First-principles data

Q: What does r2SCAN give for YSi$_2$TaO$_8$ (space group I$\bar{4}$m2)?
A: The minimum optical phonon frequency ω$_{min}$ at the Γ point (imaginary modes negative) is 122.4 cm^-1, the one-third of the trace of the high-frequency dielectric tensor is 3.872, the direction-averaged n(0) is 1.968 and the Δn (n$_e$ − n$_o$) is 0.082.

Q: What does HSE06 give for lithium orthoniobate (space group I4/mmm) (at 3 GPa)?
A: The calculated energy band gap is 2.66 eV.

Q: What does MACE-MPA-0 (machine-learned potential) give for NaLa2NbO6 (space group R3)?
A: The bulk modulus B is 59 GPa.

Q: What does PBEsol give for CaSrNI (space group P6$_3$mc)?
A: The conduction-band effective mass is 0.64 m_0.

Task: estimate the BEEF-vdW result for ordered Zr$_{0.5}$Ti$_{0.5}$Zn$_2$ (space group F$\bar{4}$3m) (+2.25% biaxial strain in the (001) plane).
Answer: volume per atom 16.8 Å^3/atom

Q: What does PET-OMat-S+D3(BJ) (machine-learned potential) give for hafnium zirconium selenide (HfZr$_2$Se$_6$) (space group P$\bar{3}$1m)?
A: The volume per atom is 24.3 Å^3/atom.

Q: What does MACE-MPA-0 (machine-learned potential) give for Cu2HgSnS2Te2 (space group Fmm2)?
A: The bulk modulus B is 46 GPa.

Q: What does DD-RSH-CAM give for LaBa$_2$SbO$_6$ (space group C2/m) (on the lattice of Ba2LaBiO6)?
A: The calculated direct gap E$_g$,dir is 6.693 eV.

Q: What does r2SCAN give for potassium lithium cadmium oxide (KLiCdO$_2$) (space group C2/m)?
A: The static k value is 8.5.

Q: What does r2SCAN give for yttrium indium copper oxide (Y$_2$InCu$_3$O$_6$) (space group C2/m) (at 8 GPa)?
A: The calculated energy band gap is 2.37 eV.

Task: estimate the optB86b-vdW result for silver lead chloride (AgPbCl$_3$) (space group Pm).
Answer: volume per atom 31.1 Å^3/atom

Task: estimate the HSE06 result for ZnGaAlS4 (space group I-4).
Answer: calculated direct gap E$_g$,dir 4.073 eV

Task: estimate the TASK result for KNaBaSn intermetallic (space group F$\bar{4}$3m).
Answer: direction-averaged hole mass m$_h$ (harmonic mean) 0.764 m_0

Task: estimate the LDA result for SiSbTe3 (space group R-3).
Answer: formation energy from the elements -0.10 eV/atom

Task: estimate the MACE-MPA-0 (machine-learned potential) result for HfZrTa2N4 (space group Pmm2).
Answer: volume per atom 11.2 Å^3/atom

Task: estimate the r2SCAN result for scandium yttrium aluminum oxide (Sc$_2$YAlO$_6$) (space group R$\bar{3}$) (remark: without LO-TO splitting).
Answer: highest phonon wavenumber at q = 0 (without LO–TO splitting) 662 cm^-1